{"compound": "Hf2Sn2Se7S", "space_group": "Cm", "method": "vdW-DF-cx", "remark": "doubtful: it includes the strain energy of another functional's geometry", "energy of mixing from HfSnS4 and HfSnSe4 in the P3m1 structure [meV/atom]": -9.229}